[r2SCAN+rVV10] In3Sb2Te [Immm], (011)-oriented surface: work function φ = 4.62 eV